First-principles data

Q: What does r²SCAN give for Hf2N2Ti (space group No. 12)?
A: The density of states within about 0.2 eV of the Fermi level is 0.391 states/eV per atom.

Q: What does HSE06 give for P substituting for Te (next to 2 Be and 2 Zn) in BeZn3Te4 (space group P-4m2) (1 in 16) (remark: doubtful: it includes the strain energy of another functional's geometry)?
A: The substitution energy is 1.66 eV.

Q: What does HSE06 give for a neutral O vacancy (site 4 of 5) in Sr2LaMn2O7 (space group I4mm) (48-atom cell, from the pure elements) (remark: doubtful: it includes the strain energy of another functional's geometry)?
A: The formation energy is 2.39 eV.

Q: What does LDA give for germanium substituting for arsenic in AsLaP (space group No. 14) (25% Ge)?
A: The calculated gap between filled and empty levels is 0.000 eV.

Task: estimate the PBEsol result for a CuIr2La2(100) slab (space group No. 71) (6.4 Å film).
Answer: work function 3.16 eV

Task: estimate the PBEsol result for CaMgO6Sn2 (space group No. 146) (remark: doubtful).
Answer: hole mass (harmonic mean over directions) 2.953 m_e

Task: estimate the r²SCAN result for a neutral nickel-on-cobalt antisite defect (site 2 of 3) in Co5NiPt6 (space group No. 71) (36-atom cell).
Answer: density of states within about 0.4 eV of the Fermi level 0.808 states/eV per atom, spin polarisation near the Fermi level -59.80 %, net spin moment of the cell 39.8 μB and largest spin moment on one atom 2.209 μB

Q: What does HSE06 give for U2N3 (uranium sesquinitride) (space group No. 164)?
A: The largest spin moment on one atom is 1.251 μB.

Q: What does r²SCAN give for Ti6CuTeSe (space group P-6)?
A: The volume is 16.7 Å³/atom.

Q: What does PBEsol give for Cr2Ga (space group No. 139)?
A: The volume is 12.1 Å³/atom.

Q: What does r²SCAN give for FSe2SrY (space group No. 129) (remark: doubtful: it includes the strain energy of another functional's geometry)?
A: The formation energy is -2.80 eV/atom.

Q: What does PET-MAD-S 1.6 (machine-learned potential) give for a neutral Sn vacancy (7-fold site) in Pt3Sn4 (space group R-3m) (28-atom cell, Sn-rich)?
A: The formation energy is 1.21 eV.